| Crystal | Symmetry | System | Method | Remark | Result |
|---|---|---|---|---|---|
| zincblende GeSi | F-43m, No. 216 | Na dopant on a Ge site | r2SCAN with HSE06 band edges | not converged with the cell's size; unreliable, as a larger cell changes the relaxation energy greatly | average phonon energy ⟨ħω⟩ for hole trapping at a defect of charge -2 25 meV |
| c-silicon | - | S on a lattice site | DFT-HSE06 | unreliable, as a larger cell changes the relaxation energy greatly | avg. phonon energy (e⁻ capture at q = +2) 41 meV |